Formula  Space group  System  Theory  Mean density of states in a window of roughly ±0.4 eV centred on EF [states/eV per atom]
In3Te  R-3m  H_i^0 defect, cell size N_atoms = 28  DFT-LDA  0.390
Mg2Si  Pnma  -  DFT (PBEsol)  0.227
ReTa2S5Se  Cm  S_i^0 defect, cell size N_atoms = 36  optB88-vdW  0.292
Sr3Si5  P31m  He_i^0 defect, cell size N_atoms = 24  HSE06 hybrid DFT  0.236